1. trigonal NbV2Sn2S10 (P-3m1), bismuth at the tin position, 1 in 6: rVV10 density of electronic states g(E) within roughly 0.4 eV on either side of the Fermi level 0.540 states/eV per atom, DOS spin polarization near E_F 54.59 %, highest spin moment of any atom 1.146 μB
2. tetragonal RuPtAl2 (P4/mmm), nickel at the platinum position, 1 in 8: r2SCAN lattice parameter along the a axis 4.172 Å, lattice constant c 3.095 Å, ⟨d_NN⟩ (dopant site, 8-fold coordination) 2.550 Å, change in cell volume per atom -1.000 %
3. SnGe6SeS4Te2 (Imm2): BLYP (remark: doubtful: it includes the strain energy of another functional's geometry) alloy formation enthalpy from the Imm2 parent compounds SnGe6Se5Te2 and SnGe6S5Te2 5.753 meV/atom
4. cubic NiGaSn (F-43m): vdW-DF3-opt2 density of electronic states g(E) within roughly 0.4 eV on either side of the Fermi level 0.365 states/eV per atom
5. SrAu2AgAl2 (P-3m1), (11-20) surface, 8.8 Å film: TM vacuum work function 3.9 eV
6. Zr4AuIn3 (P4/mmm): r2SCAN lattice parameter along the a axis 3.134 Å, lattice constant c 17.33 Å
7. LaY5Ir2O14 (C2/m): HISS (remark: doubtful) calculated energy band gap 1.8 eV
8. wattersite (CrHg5O6), silver at the mercury position (site 1 of 3), 1 in 10: TASK net spin magnetization integrated over the cell 0.993 μB, highest spin moment of any atom 0.429 μB
9. RhCo3Pt, film with its surfaces parallel to the (11-20) planes, about 8 Å thick, with Ni for the outermost Rh: HSE06 vacuum work function 4.3 eV
10. KNa2Au3P2 (R-3m): SG4 Hill-averaged shear modulus G_H 15.14 GPa, aggregate Young's modulus Y (VRH) 39.85 GPa, elastic tensor component C11 53.75 GPa, elastic tensor component C12 26.30 GPa, elastic tensor component C13 24.00 GPa, elastic tensor component C33 70.04 GPa
11. monoclinic Fe2Pt5Ni5 (C2/m): r2SCAN lattice parameter along the a axis 11.46 Å, b 3.687 Å, lattice constant c 8.329 Å
12. trigonal Zr3S2Te4 (P3m1): r2SCAN+D3(BJ) density of electronic states g(E) within roughly 0.4 eV on either side of the Fermi level 0.228 states/eV per atom